Computed values

formula, symmetry, case, theory, remark, result
Si(001)-(2×1) surface terminated with hydrogen except at the reaction site, -, "band of the rock of SiH3 bonded to Ge (2 modes per cell) at the reacting site after the step SiH4(g) → SiH3* + H* (at the two atoms of one dimer (bare Ge and bare Ge)), A_cell = 2.4 nm²", r²SCAN+rVV10, the product may have lower forms, intensity-weighted band center in the harmonic approximation 507 cm-1; harmonic wavenumber after deuteration (H → D) 379 cm-1
amorphous SiO2 surface with 4.1 OH groups per nm², -, "band of the Hf-N stretch of N bonded to two C and Hf (mixed with the skeletal bend at N bonded to two C and Hf; one mode per cell) at the reacting site after the step O-H* + O-Hf(C5H5)(NMe2)2* → (O)2Hf(C5H5)(NMe2)* + HNMe2 (earlier: HfCp(NMe2)3 binds at O-H and loses NMe2 as HNMe2), A_cell = 1.5 nm²", r²SCAN+rVV10, "such values missed their lab check in r2SCAN+rVV10; one small patch, and a learned potential made the glass; the product may have lower forms; less sure, as it couples to atoms that were held", band position (harmonic approximation) 522 cm-1; harmonic wavenumber after deuteration (H → D) 471 cm-1
β-Si3N4(10-10) covered with NH2 (4.5 nm⁻²) and NH (4.5 nm⁻²), -, "band of the symmetric N-H stretch of hydrogen-bonded NH2 bonded to Si (6 modes per cell), A_cell = 1.3 nm²", GGA-PBEsol, such values missed their lab check in r2SCAN+rVV10, intensity-weighted band center in the harmonic approximation 3260 cm-1
monoclinic HfO2, P21/c, "Al on Hf's site next to interstitial H, charge -2, C1 symmetry, local vibrational mode: the 3rd highest of 3", r²SCAN, -, harmonic wavenumber ν̃ 991 cm-1
4H-carborundum, -, "C_i-H_i, 4H polytype, charge -1, C1 symmetry, local vibrational mode: the 2nd highest of 7 found about its light atoms, a bend or wag of H across its bond to C", HSE06 at r²SCAN's lattice, further local modes may be missing, harmonic wavenumber ν̃ 1467 cm-1